Computed values

C12H36Cl12O6S6Tc3 in P-1, at 3 GPa by DFT-r2SCAN (remark: doubtful) → electron effective mass 4.70 m0
ordered Mg0.25Hg0.75S in No. 215 by TASK → electron effective mass 0.18 m0
TlNiAlF6 in P312, +3.6% biaxial strain in the (0001) plane, other dimensions held by DFT-r2SCAN (remark: doubtful) → electron effective mass 5.79 m0
ZrSnPtS6 in No. 156, under biaxial strain of +0.5% in the (0001) plane by revTPSS → electron effective mass 0.59 m0
CsGeBiBr6 in P312 by DFT-HSE06 → electron effective mass 0.67 m0
TiAlTa2O8 in I-4, on the lattice of YAlTa2O8 by DFT-r2SCAN (remark: doubtful) → electron effective mass 2.30 m0
SnSc6Te10 in No. 166 by r2SCAN+D3(BJ) → electron effective mass 0.73 m0
Mg3Zn2Te5 in Cm by DFT-PBEsol → electron effective mass 0.14 m0